Computed values

* clean Ge(100)-p(2×2) surface with asymmetric dimers, Zr atom (bonded to 4 N, and to 2 Ge of the surface) of intact adsorbed Zr(NMe2)4, adsorbed at an areal density of 0.78/nm²: HSE06 ΔSCF on r2SCAN+rVV10 geometries (remark: not checked against measurements; less sure, as electrons probably drifted into a level that the hole pulls down; less sure for a transition metal in a compound) core-level Zr 3d5/2 binding-energy shift (relative to Zr bonded to 4 N in gaseous Zr(NMe2)4) 0.51 eV
* bare m-ZrO2(-111) surface, surface Zr atom (bonded to 6 O, and to O of the adsorbate; 1.1 Å below the adsorbate-free surface's top heavy atom; one of 3 alike) beside reacted Ti(OiPr)4 (split into C9H21O3Ti (on O and Zr) and C3H7O (on Zr)), adsorbed at an areal density of 0.56/nm²: HSE06 ΔSCF on r2SCAN+rVV10 geometries (remark: its lab check passed, but had no case like this; other products may be lower; less sure for a transition metal in a compound) core-level Zr 3d5/2 binding-energy shift (relative to the substrate's own line) -0.03 eV